Calculated properties

compound & symmetry & system & theory & remark & result \\
\hline
gaseous BCl2(dmp) & - & name: dichloro(3-dimethylaminopropyl)borane & ωB97M-V//ωB97X-D3(BJ) & - & change in the cation's energy on relaxing from the neutral's geometry -0.86 eV \\
bromellite (BeO) & - & substitutional arsenic on the beryllium site & r²SCAN with HSE06 band edges & - & zero phonon line (hole capture at charge 0) 5.31 eV; relaxation energy (hole capture at charge 0) 1.62 eV; mean phonon energy (hole capture at charge 0) 78 meV; lower bound on the Huang Rhys factor (hole capture at charge 0) 20.7; classical barrier to nonradiative capture (hole capture at charge 0) 2.11 eV; emission width at 300 K (hole capture at charge 0) 0.88 eV \\
the gas-phase reaction MoF4 + H2 → MoHF3 + HF & - & - & ωB97M(2)//PBE0-D3(BJ) & not checked against measurements; oxidative addition wasn't searched & activation enthalpy at 298 K (one step, from separated reactants) 125.7 kJ/mol \\
(110)-cut slab of B1-MgO (Fm-3m) with 7 cationic layers and vacuum on both sides & - & clean surface & HSE06 on r²SCAN+rVV10 geometries & this method missed its lab check; the k-mesh can miss a band edge & ionisation energy (from the bulk band edge, mean of both faces) 6.46 eV \\
rock-salt TiC & - & oxygen interstitial defect, ground-state configuration along the migration path & RPBE & not checked against measurements & relaxation volume 8.2 Å³ \\
monoclinic Hf0.5Zr0.5O2, space group P21/c, doped with scandium (6.25% of cation sites) and containing 1.56% compensating oxygen vacancies & - & polar-phase (111) in-plane lattice, ε∥ = +1%, this phase in its lowest-energy epitaxial orientation, single quasirandom Hf15Zr15Sc2O63 supercell & HSE06 on r²SCAN+rVV10 geometries & not checked against measurements & energy relative to the polar Pca21 film 34.5 meV per formula unit \\
2H-WSe2 & P63/mmc & Mn on W's site & DD-RSH-CAM & less sure for a partly filled d or f shell; a charge may not be stable; this method missed its lab check & transition level above valence band (+1/0) 0.10 eV; transition level below conduction band (+1/0) 1.41 eV; transition level above valence band (-1/-2) 1.29 eV; transition level below conduction band (-1/-2) 0.22 eV \\
amorphous Ga-Zn oxide (Ga:Zn = 5:1) & - & Ga atom (with a share of the trapped electrons; neighbours O at 1.88, 1.93 and 1.94 Å; nearest metal Ga at 2.47 Å; 2.36 Å from the defect) at interstitial H (charge -1; as a hydroxyl; nearest metals Ga at 2.4 Å, Ga at 2.4 Å, Zn at 2.9 Å, Ga at 2.9 Å and Ga at 3.3 Å) & r2SCAN & a learned potential made the glass; metals trap two of the electrons, and in HSE06 such forms are almost never as stable as charge +1 & gain of s electrons in the atom's sphere (relative to the same atom without the defect) 0.13 \\
hydroxylated monoclinic HfO2(-111), with 2.3 terminal OH and 2.3 bridging OH per nm² & - & reaction O-H* + O-HfCl3* → (O)2HfCl2* + HCl (later ligand exchange; following O-H* + HfCl4 → O-HfCl3* + HCl; the grafted Hf is bonded to two O and one OH of the surface), 1.31 nm² cell & transition-state theory on RPBE//r²SCAN+rVV10 & r2SCAN+rVV10 missed its lab check on barriers; the products lie above the transition state & log10 of the rate constant of crossing the barrier in s⁻¹ (100 °C) -2.3; log10 of the rate constant of crossing the barrier in s⁻¹ (200 °C) 1.0; log10 of the rate constant of crossing the barrier in s⁻¹ (300 °C) 3.3; log10 of the rate constant of crossing the barrier in s⁻¹ (400 °C) 4.8 \\
Li2CdGe & Fm-3m & - & r2SCAN & the lattice has imaginary phonons at 295 K in one or more functionals & lattice constant a 6.383 Å \\
amorphous In-Ga-Zn oxide (In:Ga:Zn = 3:1:2) & - & In atom (neighbours O at 2.07, 2.11, 2.11 and 2.16 Å; nearest metal Zn at 3.16 Å; 2.31 Å from the defect) at an O vacancy (charge +2; the missing O was bonded to 3 In and 1 Ga; nearest metals Ga at 2.2 Å, In at 2.3 Å, In at 2.4 Å, In at 2.5 Å and Zn at 3.2 Å) & LAK on r²SCAN geometries & such values missed their lab check, which had only other elements; a learned potential made the glass & quadrupole coupling C_Q of ¹¹⁵In 383 MHz; field-gradient asymmetry η 0.64 \\
the reaction BBB* → B2* + B* on Ru/Si-terminated CsCl-type RuSi(110) & - & - & harmonic transition-state theory on optB88-vdW//rev-vdW-DF2 & the same calculation in rev-vdW-DF2 missed its lab check on barriers; the saddle has no imaginary mode on a rigid slab; the surface itself rearranges & log10 of the backward rate constant in s⁻¹ (300 °C, per site at unit coverages) 8.6 \\
polar Pca2₁ Hf0.5Zr0.5O2 containing Gd on 6.25% of cation sites together with compensating O-site vacancies on 1.56% of O sites & - & (001) film under -2% biaxial strain, one quasirandom Hf15Zr15Gd2O63 supercell, lowest of the unconstrained polarization-reversal paths found, 32 f.u. reversed & LDA & not checked against measurements; the path passes a structure below both polar states & switching barrier 30.6 meV per formula unit \\
ZnInGaO4 & R3m & substitutional potassium on the gallium site & DD-RSH-CAM & - & distance from the K atom to its nearest neighbour, O (charge 0) 2.30 Å; displacement of the K atom from the lattice site (charge 0) 0.67 Å; distance from the K atom to its nearest neighbour, O (charge -1) 2.30 Å; displacement of the K atom from the lattice site (charge -1) 0.03 Å; distance from the K atom to its nearest neighbour, O (charge -2) 2.30 Å; displacement of the K atom from the lattice site (charge -2) 0.11 Å \\
CHCHCCHO* + O* -> CHCHCCO* + OH* on Ir (111) & - & - & harmonic transition-state theory on rev-vdW-DF2 & this method missed its lab check on barriers & log10 of the forward rate constant in s⁻¹ (200 °C, per site at unit coverages) -5.7; log10 of the forward rate constant in s⁻¹ (300 °C, per site at unit coverages) -2.4; log10 of the forward rate constant in s⁻¹ (400 °C, per site at unit coverages) -0.1; log10 of the backward rate constant in s⁻¹ (300 °C, per site at unit coverages) -1.8 \\
amorphous Ta2O5 with 4.7 OH/nm² & - & reaction O-H* + Mo(NMe2)4 → O-Mo(NMe2)3* + HNMe2 (with further changes of bonds; Mo(NMe2)4 = tetrakis(dimethylamido)molybdenum), 1.27 nm² of surface per supercell & rev-vdW-DF2//r²SCAN+rVV10 & r2SCAN+rVV10 missed its lab check on barriers; a spin crossing wasn't calculated; one patch of a glass that a learned potential made; the path was followed in a higher electronic state; the slab has a lower form & activation barrier (from the adsorbed state) 0.95 eV; transition-state energy (relative to the separated reactants) -0.44 eV \\